Simulation summary

crystal; space group; theory; remark; formation energy referenced to the R3 phases of WMoN2 and WCrN2 [meV atom⁻¹]
Mo2CrW3N6; R3, No. 146; DFT (PBEsol); doubtful: the cell and its end members may not have kept one structure; 6.571